{"compound": "cobalt manganese sulfide (Co4MnS8)", "space_group": "C2/m", "method": "r²SCAN", "max. atomic moment [μB]": 3.46, "net magnetization [T]": 0.19, "magnitude of the spin polarization at the Fermi level [%]": 26, "energy of the lowest non-ferromagnetic order relative to the ferromagnetic state [meV per magnetic atom]": 17}